DFT results

CuGaTeS (#9), Si_Ga; HSE06 (remark: further charges may be stable); transition level above valence band (+1/-1) 1.47 eV; transition level below conduction band (+1/-1) 0.15 eV